crystal	space group	case	functional	remark	result
Rh6NiAl5	Cmmm, orthorhombic	(010) slab, 6.3 Å film	hybrid DFT (HSE06)	-	mean density of states in a window of roughly ±0.2 eV centred on EF 0.246 states/eV per atom; spin polarization near the Fermi level 6.36 %; maximum site-projected spin moment 1.282 μB
KAu3Sn3	Pmmn	-	DFT (r2SCAN)	-	ΔEf -0.27 eV atom⁻¹
WPd6In	P4/mmm, tetragonal	neutral Pd vacancy (next to 2 In, 8 Pd and 2 W), 32-atom cell, from the pure elements	PET-OMAD-S (machine-learned potential)	-	formation energy 2.02 eV
SrCaPd4In2	P-6m2, hexagonal	neutral Sr vacancy, 32-atom cell	DFT-PBEsol	-	mean density of states in a window of roughly ±0.4 eV centred on EF 0.453 states/eV per atom
Zr4CuC2N	R-3m, rhombohedral	neutral N on the C site, 32-atom cell	optPBE-vdW	doubtful: the cells may differ in a second way, such as a distortion that only some of them made, so their differences needn't come from the stated change	mean density of states in a window of roughly ±0.4 eV centred on EF 0.496 states/eV per atom
Ti4TaNb3C8	C2/m, monoclinic	neutral Nb vacancy (site 1 of 2), 48-atom cell	HSE12s	-	mean density of states in a window of roughly ±0.4 eV centred on EF 0.182 states/eV per atom
RbAgAu2Se2	C2/m, monoclinic	-	DFT (r2SCAN)	-	volume per atom 30.1 Å^3/atom
CoNi2	-	thin film exposing the (0001) face, about 12 Å thick ({111} on the underlying cubic axes), with Cu for the outermost Ni	DFT-PBEsol	-	mean density of states in a window of roughly ±0.2 eV centred on EF 1.056 states/eV per atom; spin polarization near the Fermi level -66.85 %; maximum site-projected spin moment 1.591 μB
LiIrF6	R-3	Ca substituting for Li, 1 in 4	DFT-PBEsol	-	mean density of states in a window of roughly ±0.4 eV centred on EF 0.521 states/eV per atom; spin polarization near the Fermi level -84.51 %; total spin magnetic moment of the cell 7 μB; maximum site-projected spin moment 0.956 μB
D022 NbAl3	I4/mmm, tetragonal	As-for-Al substitution (site 1 of 2), 1 in 27	DFT (r2SCAN)	-	mean density of states in a window of roughly ±0.4 eV centred on EF 0.213 states/eV per atom
Ta6W5Al	Immm, orthorhombic	-	DFT-PBEsol	-	volume per atom 16.5 Å^3/atom
TiNb2Mo4Al	R-3m, rhombohedral	Re-for-Mo substitution (14-fold site), 1 in 16	SOGGA	-	mean density of states in a window of roughly ±0.4 eV centred on EF 0.932 states/eV per atom